DFT results

[r2SCAN] low-density non-crystalline InGaZnO4 (mass density 5.24 g/cm³), In atom (bonded to 4 O and 1 H; to 5 O without the defect; 1.97 Å from the defect) at an O vacancy holding one H (charge +1; as H on metal; the missing O was bonded to 1 In, 1 Ga and 1 Zn; nearest metals Zn at 1.9 Å, In at 2.2 Å, Zn at 2.7 Å, Ga at 2.9 Å and In at 3.2 Å) (remark: such values missed their lab check, which had only other elements; a learned potential made the glass): ¹¹⁵In nuclear quadrupole coupling constant (C_Q) = 214 MHz, asymmetry parameter of the nuclear quadrupole interaction = 0.20
[r²SCAN with semicore states] amorphous In-Ga-Zn oxide (In:Ga:Zn = 2:1:1), In atom (bonded to 6 O at 2.16 to 2.26 Å), defect-free, quenched sample 6 (remark: such values missed their lab check, which had only other elements; a learned potential made the glass): ¹¹⁵In nuclear quadrupole coupling constant (C_Q) = 154 MHz